Computed values

r2SCAN+rVV10 predicts that HfCl4 adsorbed on a full inhibitor layer of CF3COOH (bound by CF3COOH + OH* → C2O2F3* + H2O; 4.2 per nm²), less one molecule per cell, on amorphous HfO₂ with 6.7 OH per 100 Å² of surface (1.19 nm² cell) (remark: one patch of a glass that a learned potential made) has a minimum Hf(molecule)–F(inhibitor) distance of 2.64 Å, a minimum Hf(molecule)–O(surface) distance of 2.58 Å, a minimum Hf(molecule)–O(inhibitor) distance of 2.39 Å, a Hf height of the precursor above the pristine layer's top heavy atom of -0.8 Å and a net Bader charge of the adsorbed molecule of 0.05 e. r2SCAN+rVV10 predicts that HfCl4 adsorbed on a full inhibitor layer of hexafluoroacetylacetone (enol) (bound by Hhfac → C5HO2F6* + ½ H2; 2.5 per nm²) on bare Ru(0001) (1.57 nm² cell) has a minimum Hf(molecule)–F(inhibitor) distance of 3.09 Å, a Hf height of the precursor above the pristine layer's top heavy atom of 1.5 Å and a net Bader charge of the adsorbed molecule of 0.03 e.